crystal; symmetry; system; theory; remark; result; experiment
Mn3SeTe2; P-3m1; -; MACE-MPA-0 (machine-learned potential); without LO-TO splitting; highest zone-center phonon frequency 160 cm-1; -
Bi2S3 (bismuth sulfide); R-3m; -; MACE-MPA-0+D3(BJ) (machine-learned potential); without LO-TO splitting; highest zone-center phonon frequency 270 cm-1; -
Ta3WC4; P-1; C2/m order with 42% unlike pairs; GGA-PBE; -; density of states within about 0.4 eV of the Fermi level 0.326 states/eV per atom; -
tetragonal barium titanate; P4mm; -; r²SCAN+rVV10; -; calculated band gap 2.23 eV; band gap 3.3 eV (n-type)